First-principles data

amorphous indium gallium oxide with an atomic In:Ga ratio of 1:5, O atom (bonded to 1 In and 2 Ga; 2.43 Å from the defect) at an O vacancy with two H 3.9 and 4.1 Å away (charge 0; as two H on metals; the missing O was bonded to 3 Ga; the metals nearest to the vacant site are Ga at 2.1 Å, Ga at 2.1 Å, Ga at 2.8 Å, Ga at 2.9 Å and Ga at 2.9 Å) by HSE06 on r2SCAN geometries (remark: such values missed their lab check; a learned potential made the glass; includes a lasting rearrangement of the glass) => ¹⁷O NMR quadrupolar coupling parameter C_Q 6.54 MHz
parallel-plate capacitor of wurtzite-type Al0.86Sc0.14N(0001) with both Ni(111) plates grounded, 8 cation planes thick, ordered alloy with zigzag chains of the rarer cation, fcc Ni strained to fit the film, abrupt single-domain model, at the interface that the polarization points away from by r2SCAN+rVV10 (remark: not checked against measurements) => interfacial separation (outermost film cations to first electrode plane) 2.42 angstrom, rumpling of the electrode's first atomic plane 0.32 angstrom, Bader charge summed over the near half of the electrode, per interface area 2.72 e/nm², mean magnetic moment in the electrode's first plane 0.76 μB, Bader atomic charge averaged over the film's outermost N atoms -2.02 e, furthest extent of the film's nitrogen beyond its last cation layer towards the electrode 0.80 angstrom
cubic ZnS (F-43m) with Br at 6.25% of the S positions and a dopant density of 1.6 × 10²¹ /cm³, periodic array of neutral dopants, at the undoped r2SCAN lattice, no spin-orbit coupling by LAK on r2SCAN geometries (remark: not checked against measurements) => folding-corrected band slope dE/dk at the Fermi surface relative to the undoped band's 1.01, spectral weight of the band crossing E_F after unfolding 90 %, Br contribution to the band at the Fermi level 2.4 %, projected weight of the undoped band on the atom to be replaced, at the Fermi surface 3.3 %
non-crystalline In2O3, H atom (of a hydroxyl; nearest O at 0.975 and 2.05 Å; its O has In at 2.17 Å (which has 4 O), In at 2.19 Å (6 O)) at interstitial H (charge -1; as a hydroxyl; nearest metals In at 2.5 Å, In at 2.6 Å, In at 2.7 Å, In at 2.9 Å and In at 3.0 Å) by LAK on r2SCAN geometries (remark: such values missed their lab check, which had only other elements; a learned potential made the glass; it may ionize in a larger cell; metals trap two of the electrons, and in HSE06 such forms are almost never as stable as charge +1) => electric quadrupole coupling constant C_Q of the ²H nucleus 0.266 MHz, asymmetry parameter η of the electric field gradient tensor 0.04
the gas-phase dissociative ionization e⁻ + La(OEt)3 → La(OEt)2⁺ + OEt + 2 e⁻ by r2SCAN-D4//ωB97X-D3(BJ) (remark: not checked against measurements; a structure keeps a stray imaginary mode) => E_th (thermochemical, 0 K) 9.07 eV
carborundum (SiC) in #186, C-site S at the C-core Frank partial dislocation of vacancy character, 4H polytype, Burgers vector 1/4[0001], line along ⟨11-20⟩, fault plane (0001), lowest core structure found, one defect per 12.3 Å of line by HSE06 on r2SCAN geometries (remark: the same calculation in r2SCAN missed its lab check in Si) => defect–dislocation binding energy at midgap E_F, q = +1 at the core and q = +2 in the bulk, positive for attraction 1.63 eV, E_b to the dislocation (q = +2, E_b > 0 attractive) 1.25 eV, E_b to the dislocation (q = +1, E_b > 0 attractive) 2.65 eV, E_b to the dislocation (q = 0, E_b > 0 attractive) 3.42 eV
reaction of InF3 with CH3SH to form In(CH3S)F2 and HF in the gas phase by CCSD(T)//ωB97X-D3(BJ) => ΔH of reaction at 298 K -49.3 kJ mol⁻¹
monoclinic zirconium(IV) oxide in #14, H substitutional on O, threefold O site, charge -1, no free-carrier scattering, 1e20 defects/cm³, averaged over directions by r2SCAN + T-matrix and Boltzmann transport (remark: this method missed its lab check on dopants that give free carriers; the defect's scattering is probably a little low; the change in the bonds probably reaches beyond the atoms calculated; the host's anharmonic force constants fit less well than usual; sensitive to a small gap between the defect's levels) => LTC at 300 K with a 20 nm boundary MFP 4.61 W/m·K, LTC at 300 K with a 100 nm boundary MFP 6.55 W/m·K, LTC at 300 K with a 1000 nm boundary MFP 8.49 W/m·K
gold (Au) in #225, substitutional Hf on the Au site at the 1/2⟨110⟩ 60° dislocation, Burgers vector 1/2⟨110⟩, line along ⟨110⟩, glide plane (111), one defect per 8.7 Å of line by PBEsol => distance between Hf and its closest neighboring atom in the bulk 2.87 angstrom, q_Löwdin(Hf), bulk -0.19 e
W in Im-3m, interstitial O at the ⟨100⟩ edge dislocation, Burgers vector ⟨100⟩, line along ⟨011⟩, glide plane (011), one defect per 8.9 Å of line by PBEsol (remark: the same calculation in r2SCAN missed its lab check) => defect–dislocation interaction energy, with attraction counted as positive 4.07 eV
4-atom Sb cluster on TiN(111) terminated by a complete O layer at the positions of the next N layer, unreacted with the surface by r2SCAN+rVV10 (remark: this method missed its lab check; an idealized termination; the flat form isn't level) => energy of the non-flat (heaped or upright) geometry referenced to the flat-lying geometry -1.00 eV
Si vacancy near the interface of nitrided SiO2 on the polar faces of 4H-SiC, 0.6 Å into the 4H-SiC from interface 1, the Si face, (0001), of 4H-SiC against nitrided SiO2, at a site bonded to 3 C + 1 N by TASK (remark: one site in one model; the same calculation in HSE06 missed its lab check) => (-2/-3) charge transition level above the VBM of 4H-SiC 2.58 eV